O2 Se1 Y4 (space group R-3m), +0.5% biaxial strain parallel to (11-20); DFT-r2SCAN; volume per atom 19.7 A^3/atom
Cl1 Na1 O4 (space group P42/nmc); DFT-PBEsol; ρ 2.399 g/cc; average nearest-neighbor distance ⟨dNN⟩ 1.636 Å; a-axis length 5.247 Å; c 6.156 Å; mean bond length between the Na site and its 12 nearest neighbours 2.910 Å; vs measured: Cl1 Na1 O4 (Cmcm): density 2.499 g/cm³